Simulation summary

formula; space group; case; functional; result
Zr8OsRu; P-1; -0.8% uniaxial strain along [001]; DFT-HSE06; "average DOS within approximately ±0.2 eV of the Fermi level 0.835 states/eV per atom; E_strained − E_unstrained 0.729 meV per atom; σ (uniaxial, tension positive) -1.599 GPa"
Ag₅Pt₄Ni; Pmmm; -; DFT-PBEsol; "average DOS within approximately ±0.2 eV of the Fermi level 0.878 states/eV per atom; spin polarisation near the Fermi level -23.37 %; largest local magnetic moment (spin contribution) 0.289 Bohr magnetons; G_Hill 36.38 GPa; modulus of elasticity (Hill average) 102.4 GPa; Poisson's ratio (Hill) 0.407"